compound  space group  case  functional  remark  result
Hf2Zn  I4/mmm  -  DFT (LDA)  -  theoretical band gap 0.00 eV
Cs<sub>2</sub>BiSbTe<sub>4</sub>  Pm  superlattice with 2/2 periodicity  rMS-RPBEl  -  formation energy -0.55 eV/atom
TaCu2Pd  Pmmn  -  EAM (force field)  -  elastic Debye temperature 246.1 K
Li<sub>2</sub>MnBr<sub>2</sub>Cl<sub>2</sub>  Cmmm  superlattice with 1/1 periodicity  DFT-PBEsol  -  volume 21.1 Å³/atom
CdZn2BiSb  P3m1  3 + 3 superlattice  SevenNet-0 (machine-learned potential)  -  volume 25.9 Å³/atom
PdPtSi  P4/nmm  -  DFT-r2SCAN  -  formation energy -0.66 eV/atom
Ni2Sn3  P-3m1  -  PBEsol+DMFT  -  largest lasting moment of a d shell in the paramagnet 0.055 μB; largest instantaneous moment of a d shell 0.948 μB; mass enhancement of the quasiparticles 1.173
Hf<sub>3</sub>Au  P4/mmm  -  WC  doubtful: it includes the strain energy of another functional's geometry  formation energy -0.32 eV/atom
Zn<sub>4</sub>S<sub>2</sub>SeTe  P-4m2  -  DFT-r2SCAN  -  formation energy -0.80 eV/atom
CoNi3Se2S2  Cmm2  1 + 1 superlattice  PET-OMat-S (machine-learned potential)  -  bulk modulus 39 GPa
Zn4SSeTe2  I-4  -  DFT-HSE06  -  formation energy -0.73 eV/atom
Ba<sub>2</sub>TaNbO<sub>6</sub>  P4/mmm  superlattice with 1/1 periodicity  DFT-r2SCAN  -  formation energy -3.18 eV/atom
Sc<sub>3</sub>Sb<sub>2</sub>Te  P-3m1  -  PET-OMAD-S (machine-learned potential)  -  formation energy -1.10 eV/atom
Ca<sub>4</sub>Cu<sub>3</sub>Ag<sub>3</sub>Ga<sub>2</sub>  R-3m  superlattice with 1/1 periodicity  DFT-HSE06  -  theoretical band gap 0.00 eV
PdRu  P-6m2  superlattice with 3/3 periodicity  DFT-PBEsol  -  volume 13.9 Å³/atom
Sr<sub>2</sub>CeZrN<sub>4</sub>  P2/m  superlattice with 1/1 periodicity  DFT-HSE06  -  density 6.146 g/cm³; mean distance to the nearest neighbour 2.395 Å; lattice constant a 6.036 Å; lattice constant b 3.489 Å; lattice constant c 6.262 Å; β of the conventional cell 108.6 °